DFT results

crystal	case	theory	remark	Arrhenius activation energy referenced to the adsorbed state at 250 °C [eV]	log10[k(250 °C)/s⁻¹] for the adsorbed precursor state reacting	common logarithm of the rate coefficient for the reverse process (per second) at 250 °C	log10 of the reactive uptake coefficient at 250 °C
amorphous SiO2 with 4.1 OH per nm²	reaction O-H* + SiH4 → O-SiH3* + H2, 1.45 nm² cell, gas at 10 Pa	transition-state theory on optB88-vdW//r²SCAN+rVV10	r2SCAN+rVV10 missed its lab check on sticking probabilities; one patch of a glass that a learned potential made; the slab has a lower form	1.38	-2.5	-11.8	-13.6